Calculated properties

| Formula | Case | Method | Remark | IR intensity per cell from the dynamic dipole normal to the surface [km/mol] |
|---|---|---|---|---|
| α-cristobalite SiO2(101) with 4.9 single silanols per nm² | band of the Si-O stretch of OH bonded to Si (mixed with the bend of OH bonded to Si; motion of the slab's own bonds; the lower in wavenumber of 2 such; one mode per cell) at the reacting site after the step O-SiMe3* + SiH2Cl2 → O-SiH2Cl* + SiMe3Cl (earlier: SiMe3(NMe2) binds at O-H and loses NMe2 as HNMe2), 1.6 nm² cell | r2SCAN+rVV10 | not checked against measurements; the product may have lower forms | 26 |